Simulation summary

## tetragonal Au2BaTe2 (space group I41/amd)
r2SCAN+rVV10 results
electrons per atom (filled shells, Ba 5p): 6.0
band centre from the valence band top (filled shells, Ba 5p): -13.25 eV
electrons per atom (filled shells, Au 5d): 9.8
band centre from the valence band top (filled shells, Au 5d): -2.97 eV
electrons per atom (filled shells, Te 5s): 1.8
band centre from the valence band top (filled shells, Te 5s): -10.87 eV

## orthorhombic Ru3Tm2Ge5 (space group Ibam)
r²SCAN results
electrons per atom (filled shells, Ge 4p): 2.7
band centre from the Fermi level (filled shells, Ge 4p): -3.90 eV

## monoclinic NiCuLa4O8 (space group C2/m)
r2SCAN+U results
electrons per atom (filled shells, La 5d): 1.2
band centre from the valence band top (filled shells, La 5d): -3.22 eV
electrons per atom (filled shells, La 4f): 0.2
band centre from the valence band top (filled shells, La 4f): -2.34 eV
electrons per atom (filled shells, Cu 3d): 9.2
band centre from the valence band top (filled shells, Cu 3d): -3.56 eV

## Mg30NiTiO32 (space group P4/mmm)
r2SCAN+U results
electrons per atom (filled shells, Ni 3d): 8.9
band centre from the valence band top (filled shells, Ni 3d): -2.01 eV
electrons per atom (filled shells, Ti 3d): 2.2
band centre from the valence band top (filled shells, Ti 3d): -4.70 eV
electrons per atom (filled shells, O 2p): 5.5
band centre from the valence band top (filled shells, O 2p): -6.00 eV

## monoclinic NbCrTe5 (space group P21/m)
r2SCAN+rVV10 results
electrons per atom (filled shells, Cr 3d): 4.9
band centre from the Fermi level (filled shells, Cr 3d): -2.19 eV
electrons per atom (filled shells, Nb 4d): 4.3
band centre from the Fermi level (filled shells, Nb 4d): -3.01 eV
electrons per atom (filled shells, Te 5s): 1.8
band centre from the Fermi level (filled shells, Te 5s): -11.53 eV

## tetragonal PtFeMn2 (space group I-4m2)
r²SCAN results
electrons per atom (filled shells, Mn 3d): 5.6
band centre from the Fermi level (filled shells, Mn 3d): -3.19 eV
electrons per atom (filled shells, Fe 3d): 6.7
band centre from the Fermi level (filled shells, Fe 3d): -2.88 eV
electrons per atom (filled shells, Pt 5d): 9.1
band centre from the Fermi level (filled shells, Pt 5d): -4.12 eV

## orthorhombic CoScB (space group Pnma)
r²SCAN results
electrons per atom (filled shells, Sc 3d): 1.8
band centre from the Fermi level (filled shells, Sc 3d): -2.18 eV
electrons per atom (filled shells, Co 3d): 7.9
band centre from the Fermi level (filled shells, Co 3d): -1.87 eV
electrons per atom (filled shells, B 2p): 2.7
band centre from the Fermi level (filled shells, B 2p): -3.05 eV

## PdAu3Ga2 (space group C2/m)
r²SCAN results
electrons per atom (filled shells, Ga 4p): 2.2
band centre from the Fermi level (filled shells, Ga 4p): -4.28 eV

## hexagonal Ga2NiZr6 (space group P-62m)
r²SCAN results
electrons per atom (filled shells, Zr 4d): 3.0
band centre from the Fermi level (filled shells, Zr 4d): -1.48 eV
electrons per atom (filled shells, Ni 3d): 8.7
band centre from the Fermi level (filled shells, Ni 3d): -2.68 eV
electrons per atom (filled shells, Ga 4s): 1.2
band centre from the Fermi level (filled shells, Ga 4s): -6.37 eV

## hexagonal Zn3Au2NiZr3 (space group P-62m)
r²SCAN results
electrons per atom (filled shells, Zr 4d): 3.3
band centre from the Fermi level (filled shells, Zr 4d): -2.23 eV
electrons per atom (filled shells, Ni 3d): 8.9
band centre from the Fermi level (filled shells, Ni 3d): -1.92 eV
electrons per atom (filled shells, Au 5d): 9.5
band centre from the Fermi level (filled shells, Au 5d): -5.67 eV

## BaSnBi (space group Immm)
r2SCAN+rVV10 results
electrons per atom (filled shells, Bi 6s): 1.8
band centre from the Fermi level (filled shells, Bi 6s): -11.03 eV
electrons per atom (filled shells, Bi 6p): 3.7
band centre from the Fermi level (filled shells, Bi 6p): -2.60 eV

## triclinic GdRbP2S6 (space group P-1)
r2SCAN+rVV10 results
electrons per atom (filled shells, Rb 4p): 6.0
band centre from the valence band top (filled shells, Rb 4p): -9.70 eV
electrons per atom (filled shells, Gd 5d): 1.7
electrons per atom (filled shells, Gd 4f): 7.1
band centre from the valence band top (filled shells, Gd 4f): -4.57 eV
electrons per atom (filled shells, P 3p): 2.9